First-principles data

Al4N2PSb in Cm by PBEsol -> K$_0$ 108 GPa
Au2Ag3 in R-3m by EAM (force field) -> K$_0$ 122 GPa
Mg$_2$Ni$_3$W in P4/mmm, tetragonal by SevenNet-0 (machine-learned potential) (remark: doubtful: it relaxed to a cell whose proportions differ from the given one's by over 8%) -> K$_0$ 132 GPa
CdSnSb2 in I-42d by PBEsol -> K$_0$ 43 GPa
Mo$_3$NiSe$_8$ in R-3, rhombohedral by PBEsol -> K$_0$ 113 GPa
La$_4$As$_3$Sb in Cmmm, orthorhombic by PBEsol -> K$_0$ 67 GPa
In$_2$BaTe$_3$Se in C2, monoclinic by MACE-MPA-0 (machine-learned potential) -> K$_0$ 20 GPa
Pd$_2$LaAs$_2$ in Fmmm, orthorhombic by PBEsol -> K$_0$ 119 GPa
ZnPtBa in P-6m2, hexagonal by PBEsol -> K$_0$ 60 GPa
Cd$_2$Cs in Imma, orthorhombic by PET-OMat-S (machine-learned potential) -> K$_0$ 11 GPa
Zn$_2$NiCo in P4/mmm, tetragonal by HSE06 -> K$_0$ 162 GPa
Ga$_3$InPSb$_3$ in R3m, rhombohedral by PBEsol -> K$_0$ 54 GPa
Al$_2$La$_2$S in R-3m, rhombohedral by PBEsol -> K$_0$ 72 GPa
AgCaF$_4$ in I4/mcm, tetragonal by PET-MAD-S 1.6 (machine-learned potential) -> K$_0$ 79 GPa
ZnCuY in C2/m, monoclinic by PBEsol -> K$_0$ 86 GPa
AgAuZr$_6$ in Pm-3, cubic by MACE-MPA-0 (machine-learned potential) -> K$_0$ 120 GPa